First-principles data

Si–N bond cleavage in the silicon oxynitride cluster model Si(OSiH3)3-NHSiH3 by OH⁻ in aqueous solution, microsolvated by 3 extra waters, 1 mol/L etchant, associative route
functional: ωB97M-V/SMD//B3LYP-D4
remark: this method missed its lab check; in ωB97M-V/SMD it lies below a neighboring minimum, so is no barrier from that side
TS3 free energy vs. free reactants (H transfer with Si-N bond rupture, 25 °C): 19.3 kJ mol⁻¹